Simulation summary

According to HSE06 on r²SCAN geometries, a Ga atom (neighbours O at 1.85, 1.85 and 2.03 Å; nearest metal In at 3.17 Å; 3.23 Å from the defect) with the most spin in its sphere at an O vacancy holding one H (charge 0; as H on metal; the missing O was bonded to 2 In and 2 Zn; nearest metals Zn at 1.8 Å, In at 2.1 Å, Zn at 2.5 Å, In at 2.5 Å and Zn at 3.7 Å) in amorphous indium gallium zinc oxide with an atomic ratio of In:Ga:Zn = 3:1:1 (remark: not checked against measurements; a learned potential made the glass; it may ionize in a larger cell; this method's Ga and In couplings were 30 to 70% too small in two measured radicals; the isotropic part lacks core polarization; this form is never the stable one in HSE06) has an A_iso(⁶⁹Ga) of 3766 MHz, a principal hyperfine parameter Aii(⁶⁹Ga), smallest by absolute value of 3689 MHz, a gallium-69 principal hyperfine parameter A of intermediate magnitude of 3689 MHz and a gallium-69 principal hyperfine parameter A of largest magnitude of 3920 MHz.
At the HSE06 on r²SCAN geometries level, a Ga atom (neighbours O at 1.88, 1.88 and 1.94 Å; H at 1.61 and 2.03 Å; nearest metal Ga at 3.00 Å; 1.61 Å from the defect) at an O vacancy holding two H (charge +1; as two H on metals; the missing O was bonded to 2 Ga and 1 Zn; nearest metals Ga at 1.8 Å, Ga at 2.2 Å, Zn at 2.3 Å, Ga at 2.9 Å and Ga at 3.2 Å) in amorphous gallium-zinc oxide (5:1 Ga:Zn) (remark: a learned potential made the glass; the structure isn't a minimum in HSE06; this method's Ga and In couplings were 30 to 70% too small in two measured radicals; the isotropic part lacks core polarization; this form is never the stable one in HSE06) shows an A_iso(⁶⁹Ga) of -190 MHz, a principal hyperfine parameter Aii(⁶⁹Ga), smallest by absolute value of -161 MHz, a gallium-69 principal hyperfine parameter A of intermediate magnitude of -200 MHz and a gallium-69 principal hyperfine parameter A of largest magnitude of -207 MHz.
At the HSE06 on r²SCAN geometries level, a Ga atom (neighbours O at 1.86, 1.96, 1.97, 1.97 and 2.01 Å; nearest metal Ga at 3.04 Å; 4.2 Å from the defect) at an O vacancy holding one H (charge 0; as H on metal; the missing O was bonded to 4 Ga; nearest metals Ga at 1.7 Å, Ga at 2.2 Å, Ga at 2.2 Å, Ga at 2.3 Å and Ga at 3.4 Å) in amorphous Ga2O3 (remark: not checked against measurements; a learned potential made the glass; this method's Ga and In couplings were 30 to 70% too small in two measured radicals; the isotropic part lacks core polarization; this form is never the stable one in HSE06) shows an A_iso(⁶⁹Ga) of 81.0 MHz, a principal hyperfine parameter Aii(⁶⁹Ga), smallest by absolute value of 78.0 MHz, a gallium-69 principal hyperfine parameter A of intermediate magnitude of 79.0 MHz and a gallium-69 principal hyperfine parameter A of largest magnitude of 86.0 MHz.